- CdO7S2 (space group P2_1, #4): r2SCANh theoretical least direct gap 6.14 eV, density 3.17 g/cm³, energy above competing phases 6 meV/atom
- B8OsW (space group Pmma, #51): DFT (PBE) energy of formation -0.13 eV/atom
- CsI3V (space group P6_3/mmc, #194): hybrid DFT (HSE06) theoretical least direct gap 3.75 eV
- Mg2O3V (space group C2/m, #12): DFT (r2SCAN) density 4.30 g/cm³, energy above competing phases 19 meV/atom
- BaLiSb (space group P6_3/mmc, #194): DFT (PBE) density 4.58 g/cm³, cohesive energy 3.03 eV/atom
- BaPb3Pt (space group I4mm, #107): DFT (r2SCAN) bulk modulus 55 GPa
- ordered Cs0.5Na0.5O (space group Pmmn, #59): DFT (r2SCAN) volume 18.0 Å³/atom
- AlGdNi (space group P-62m, #189): DFT (r2SCAN) volume 18.3 Å³/atom